Calculations on H interstitial in 3:1:2 (In:Hf:Zn) amorphous In-Hf-Zn oxide (charge -1, as a hydroxyl whose O is bonded to In at 2.16 Å, In at 2.30 Å, Hf at 2.32 Å, Zn at 2.43 Å, with the next O 1.51 Å from H) with r²SCAN (remark: a learned potential made the glass; this method's wavenumbers just missed their lab check) yield a harmonic ν(O-H) of 2645 cm⁻¹, a r(O–H) of 1.019 angstrom and a Bader atomic charge of H of 0.62 e. Calculations on the reaction IrF6* → IrF5* + F* on Si-terminated IrSi(011) (axes b < a < c) precovered with 7.6 CH3 per nm² (1.57 nm² cell) with harmonic transition-state theory on RPBE//rev-vdW-DF2 (remark: the layer rearranges into a higher form than its reference, and a lower one may exist; may be too fast, as any rise to the separated fragments isn't counted) yield a base-10 logarithm of the forward reaction rate constant in s⁻¹ at 200 °C of 6.6, a base-10 logarithm of the forward reaction rate constant in s⁻¹ at 300 °C of 7.5 and a base-10 logarithm of the forward reaction rate constant in s⁻¹ at 400 °C of 8.2. Calculations on one adsorbed Zn atom on an Pd(100) substrate with r2SCAN+rVV10 (remark: this method missed its lab check on metal adatoms; the slab's magnetism may be an artefact) yield an energy change on adsorbing an isolated atom on the surface (negative if bound) of -2.789 eV. Calculations on HfS2 (space group P-3m1, #164) (1T polytype, in tension along [10-10], other stresses relaxed) with r2SCAN+rVV10 yield an elastic strain energy per atom under a tensile strain of 1% of 1.0 meV atom⁻¹, an elastic strain energy per atom under a tensile strain of 2.5% of 6.2 meV atom⁻¹, an elastic strain energy per atom under a tensile strain of 5% of 23.8 meV atom⁻¹, an elastic strain energy per atom under a tensile strain of 7.5% of 51.6 meV atom⁻¹, an elastic strain energy per atom under a tensile strain of 10% of 88.2 meV atom⁻¹ and an elastic strain energy per atom under a tensile strain of 12.5% of 132.1 meV atom⁻¹. With harmonic transition-state theory on optB88-vdW//rev-vdW-DF2, we obtain for the reaction OH* → H* + O* on Si-terminated tetragonal WSi2(112) precovered with 14.5 O per nm² (1.24 nm² cell) (remark: the same calculation in rev-vdW-DF2 missed its lab check on clean surfaces' barriers; the surface itself rearranges; the layer rearranges into a lower form than its reference; the layer rearranges into a higher form than its reference, and a lower one may exist; the layer has a lower arrangement that the search missed; may include a further rebuilding of the surface) a log10 of the reverse rate constant in s⁻¹ at 300 °C, per site at unit coverages of -4.6. Calculations on the 108 O atoms in glassy In2O3 (defect-free, quenched sample 6) with LAK on r2SCAN geometries (remark: such values missed their lab check; a learned potential made the glass) yield an all-site mean magnitude of C_Q (e²qQ/h) for ¹⁷O of 2.82 MHz, an average absolute ¹⁷O NQCC (C_Q) across the 31 sites bonded to 3 metal cations of 4.41 MHz and an average absolute ¹⁷O NQCC (C_Q) across the 76 sites bonded to 4 metal cations of 2.18 MHz. With ωB97X-D3(BJ), we obtain for the gas-phase reaction Ru(tmm)(CO)2 + C6H5OH → RuH(OC6H5)(tmm)(CO)2 (second reactant: a molecular model of a phenolic hydroxyl; surface modeled: an oxidised carbon mask, or a resist; tmm: trimethylenemethane) (remark: a species has a lower, rearranged form; a species is a high-lying triplet, not what would really form) a d(H–O) of the broken bond in the product of 2.79 angstrom, a H–O Mayer bond order in the product (broken bond) of 0.00, a newly formed Ru–H bond distance in the product of 1.56 angstrom, a BO_Mayer(Ru–H) of the new bond in the product of 0.87, a newly formed Ru–O bond distance in the product of 2.01 angstrom and a BO_Mayer(Ru–O) of the new bond in the product of 0.54. Calculations on Sn migration by the interstitial mechanism in zinc-blende AlAs (space group F-43m) (path: the lowest for long-range travel, charge +2) with r²SCAN (remark: a rival form or path lies close; not checked against measurements) yield a lowest principal value of the migration dipole tensor, P_saddle − ⟨P_ground⟩ with the ground state averaged over its orientations (positive when it dilates the lattice) of -8.2 eV, an intermediate principal value of the saddle-point elastic dipole tensor relative to the orientation-averaged ground state (positive = expansive) of 0.2 eV and a max. principal value of the migration dipole tensor, transition state minus orientational average of the ground state (> 0 for expansion) of 8.0 eV. With r2SCAN with semicore states, we obtain for an O atom (bonded to 2 Ga and 1 Zn at 1.81 to 1.93 Å) in amorphous gallium zinc oxide with an atomic Ga:Zn ratio of 1:1 (defect-free, quenched sample 3) (remark: such values missed their lab check; a learned potential made the glass) a C_Q (e²qQ/h) of ¹⁷O of 5.27 MHz. Calculations on a Si vacancy (charge -1; spin moment 1 μB; 9.3 Å into the Si from the interface; nearest its centre are Si at 0.9 Å, Si at 2.1 Å and Si at 2.2 Å) in a stack of Si3N4/Si(001) interface with PBEsol on HSE06 geometries (remark: atoms' shifts narrowly missed their lab check; one small model of the interface) yield a defect-induced initial-state Si 2p core-level shift for one atom 4.2 Å from the defect center of -0.21 eV. Calculations on potassium hopping between interstitial positions in InP (path: the lowest for long-range travel, charge +1) with HSE (remark: the same calculation in r2SCAN missed its lab check) yield a lowest principal value of the migration dipole tensor, P_saddle − ⟨P_ground⟩ with the ground state averaged over its orientations (positive when it dilates the lattice) of -6.6 eV, an intermediate principal value of the saddle-point elastic dipole tensor relative to the orientation-averaged ground state (positive = expansive) of 7.5 eV and a max. principal value of the migration dipole tensor, transition state minus orientational average of the ground state (> 0 for expansion) of 7.5 eV. With r2SCAN with semicore states, we obtain for an O atom (bonded to 3 Ga at 1.85 to 1.96 Å) in amorphous Ga-Zn oxide (Ga:Zn = 2:1) (defect-free, quenched sample 6) (remark: such values missed their lab check; a learned potential made the glass) a C_Q (e²qQ/h) of ¹⁷O of 4.41 MHz.